When Hf6CoNi3Si6 in Cm is calculated with DFT (LDA), the density of states within about 0.4 eV of the Fermi energy is 0.551 states/eV per atom.
When InGaNAs in P3m1 (under +2.4% of biaxial strain in the (0001) plane (on the ordered crystal's own axes)) is calculated with DFT-PBEsol, the length of lattice vector a is 3.692 Å and the lattice parameter c is 6.489 Å.
When a BaZn2As2(010) slab in Pnma (8.4 Å thick) is calculated with DFT-HSE06, the calculated direct band gap is 1.473 eV.
We ran DFT-r2SCAN on HfZr2CN2 in P-3m1 and found that its density of states within about 0.2 eV of the Fermi energy is 0.266 states/eV per atom.
We ran SCAN on a Fe2P-type Pt2Ge(10-10) slab (5.9 Å thick) and found that its vacuum work function is 5.15 eV.
We ran DFT-r2SCAN on Bi substituting for Ge in GeSi2 in P-3m1 (under +1% of biaxial strain in the (0001) plane ({111} on the underlying cubic axes), 1 in 8) (remark: doubtful) and found that its total magnetization of the cell is 0.271 μB and its highest spin magnetic moment among all atomic sites is 0.011 μB.
We ran DFT-PBE on a B2 ZrOs(110) slab (9.3 Å thick) and found that its vacuum work function is 4.35 eV.
When La5YTa2O14 in C2/m is calculated with DFT-r2SCAN (remark: doubtful), the electron effective mass is 1.50 m_e.
We ran DFT-HSE06 on B3BiAsSb in P3m1 and found that its calculated direct band gap is 1.253 eV.
We ran DFT (LDA) on the point defect N_C (next to 3 Ta and 3 Ti) in Ta2TiC3 in P-3m1 (1/12 substitution) and found that its density of states within about 0.4 eV of the Fermi energy is 0.330 states/eV per atom.
When the point defect Fe_Cu (next to 1 Au, 1 Cu and 6 Sn) in AuCu3Sn4 in P-3m1 (1/12 substitution) is calculated with DFT-PBEsol, the length of lattice vector a is 4.149 Å, the lattice parameter c is 10.28 Å, the ⟨d⟩ from the doped site to its 8 NNs is 2.614 Å and the atomic volume change ΔΩ/Ω0 is -0.747 %.
We ran DFT (LDA) on In4Sb3P in P-43m and found that its volumetric mass density is 5.670 g cm⁻³, its average nearest-neighbor distance is 2.660 Å, its length of lattice vector a is 6.304 Å, its mean P–neighbor distance (4 nearest neighbors) is 2.587 Å and its mean Sb–neighbor distance (4 nearest neighbors) is 2.781 Å.